Simulation summary

| formula | symmetry | theory | result |
|---|---|---|---|
| C$_{12}$H$_{12}$CuN$_{10}$O$_2$ | P2$_1$/c, monoclinic | r2SCAN+rVV10 | n-type DOS effective mass 19 m₀; conduction band effective density of states N$_c$ at 300 K 2.1e+21 cm⁻³; E(next same-spin CB) − E(lowest CB) 0.00 eV; energy distance to the bottom of the conduction band of opposite spin 0.86 eV; effective hole mass 32 m₀; hole density-of-states effective mass 9.1 m₀ |
| Ag$_2$TlSbCl$_6$ | R$\bar{3}$, rhombohedral | r2SCAN shifted to the HSE06 gap + spin-orbit coupling | refractive index perpendicular to the c axis at 589 nm 2.25; refractive index along the c axis at 589 nm 2.29 |
| AuPtSrBa | P3m1, trigonal | r²SCAN | optical dielectric constant (real part, 633 nm) -3.0; imaginary part of the dielectric function at 633 nm 7.9 |
| Al$_4$Au$_3$Y$_2$Si | P$\bar{4}$m2, tetragonal | r²SCAN | mean Bader atomic volume of yttrium 16.4 Å³; mean Bader atomic volume of gold 33.7 Å³; mean Bader atomic volume of aluminum 8.2 Å³; mean Bader atomic volume of silicon 24.5 Å³ |
| Sc$_2$Y$_4$C$_3$S$_3$ | C2/c, monoclinic | r²SCAN | energy separation between the two highest valence bands 0.00 eV |
| AlCd$_2$AgS$_4$ | I$\bar{4}$2m, tetragonal | r²SCAN | ab-plane hole mass 1.7 m₀; m$_h$* (∥ c) 4.9 m₀ |
| MgP | P4$_2$/mnm, tetragonal | r²SCAN | mean Bader atomic volume of magnesium 7.0 Å³; mean Bader atomic volume of phosphorus 38.1 Å³ |
| CuPdSc | Cmcm, orthorhombic | r²SCAN | ε″ (interband, 3 eV) 13; ε″ (interband, 5 eV) 7.8 |